Computed values

At the r²SCAN molecular dynamics level, the recoil ejection of HfBr from the surface of hydroxylated monoclinic HfO2(001), with 7.6 bridging OH per nm², then modified (OH replaced by Br: 5.7 per nm²) (outward-normal kick to the whole HfBr group incl. shared ligands, 4 Hf-O, 1 Hf-Br and 1 Br-Hf bonds to the surface, Hf 2.67 Å below the highest atom, 1.06 nm² cell, 0 K, one trajectory, 15.82 eV recoil, departing fragment = kicked atoms plus ligands that stayed on them, minus any that broke away) (remark: may be off, as the trajectory didn't conserve energy well) shows an out-of-plane kinetic energy of the departing fragment at 16.3 fs of 13.89 eV, an out-of-plane kinetic energy of the departing fragment at 31.3 fs of 11.06 eV, an out-of-plane kinetic energy of the departing fragment at 50.8 fs of 8.15 eV, an out-of-plane kinetic energy of the departing fragment at 71.8 fs of 5.96 eV, an out-of-plane kinetic energy of the departing fragment at 98.8 fs of 4.12 eV and an out-of-plane kinetic energy of the departing fragment at 128.8 fs of 2.83 eV.
According to r²SCAN molecular dynamics, the recoil ejection of MoH from the surface of initially bare Mo(110), then modified (added H: 1.2 per nm²) (kick along the outward normal to the group MoH as a whole with ligands that it shared with its neighbours, which has 10 Mo-Mo and 2 H-Mo bonds to the surface and whose Mo lies 1.11 Å below the highest atom, 0.84 nm² cell at 0 K, one trajectory after a recoil of 7.852 eV, the departing fragment being the kicked atoms with any ligands that hung on them, less any that have broken away) has an out-of-plane kinetic energy of the departing fragment at 143.29 fs of 0.86 eV, an out-of-plane kinetic energy of the departing fragment at 186.95 fs of 0.49 eV and an out-of-plane kinetic energy of the departing fragment at 236.82 fs of 0.36 eV.
According to r²SCAN molecular dynamics, the recoil ejection of Cl from the surface of slab of Si(100)-(2×1) with each dimer atom capped by one H and HCl subsequently added at an areal density of 5.1 nm⁻² (kick along the outward normal to the Cl atom, which has 1 Cl-Si bond to the surface and is outermost, 1.18 nm² cell at 0 K, one trajectory after a recoil of 4.585 eV, the departing fragment being the kicked atoms with any ligands that hung on them, less any that have broken away) has an out-of-plane kinetic energy of the departing fragment at 10.37 fs of 4.02 eV, an out-of-plane kinetic energy of the departing fragment at 22.62 fs of 2.83 eV, an out-of-plane kinetic energy of the departing fragment at 38.02 fs of 1.50 eV, an out-of-plane kinetic energy of the departing fragment at 60.02 fs of 0.28 eV, an out-of-plane kinetic energy of the departing fragment at 123.82 fs of 0.05 eV and an out-of-plane kinetic energy of the departing fragment at 233.82 fs of 0.20 eV.
At the r²SCAN molecular dynamics level, the recoil ejection of AlBr2 from the surface of aluminum (111) (clean starting surface, added bromine coverage 4.8 nm⁻²) (kick along the outward normal to the group AlBr2 as a whole, which has 1 Al-Al and 1 Al-Br bonds to the surface and whose Al lies 0.98 Å below the highest atom, 0.83 nm² cell at 0 K, one trajectory after a recoil of 4.764 eV, the departing fragment being the kicked atoms with any ligands that hung on them, less any that have broken away) shows an out-of-plane kinetic energy of the departing fragment at 268.88 fs of 0.12 eV and an out-of-plane kinetic energy of the departing fragment at 413.02 fs of 0.06 eV.
At the r²SCAN molecular dynamics level, the recoil ejection of InCl from the surface of rearranged form of amorphous InGaZnO4 with OH, then modified (OH replaced by Cl: 3.4 per nm²) (kick along the outward normal to the group InCl as a whole, which has 4 In-O bonds to the surface and whose In lies 1.89 Å below the highest atom, 1.16 nm² cell at 0 K, one trajectory after a recoil of 14.02 eV, the departing fragment being the kicked atoms with any ligands that hung on them, less any that have broken away) (remark: a learned potential made the glass) shows an out-of-plane kinetic energy of the departing fragment at 122.8 fs of 2.06 eV, an out-of-plane kinetic energy of the departing fragment at 157.3 fs of 1.32 eV and an out-of-plane kinetic energy of the departing fragment at 196.3 fs of 1.24 eV.
According to r²SCAN molecular dynamics, the recoil ejection of GeF from the surface of fluorinated rutile GeO2(110), with 5.6 terminal F and 5.6 bridging F per nm² (outward-normal kick to the whole GeF group incl. shared ligands, 4 Ge-O, 1 Ge-F and 1 F-Ge bonds to the surface, Ge 1.96 Å below the highest atom, 1.07 nm² cell, 0 K, one trajectory, 18.0 eV recoil, departing fragment = kicked atoms plus ligands that stayed on them, minus any that broke away) has an out-of-plane kinetic energy of the departing fragment at 8.77 fs of 15.29 eV, an out-of-plane kinetic energy of the departing fragment at 18.69 fs of 11.18 eV, an out-of-plane kinetic energy of the departing fragment at 30.06 fs of 8.32 eV, an out-of-plane kinetic energy of the departing fragment at 42.26 fs of 6.00 eV, an out-of-plane kinetic energy of the departing fragment at 57.77 fs of 3.95 eV and an out-of-plane kinetic energy of the departing fragment at 79.45 fs of 2.14 eV.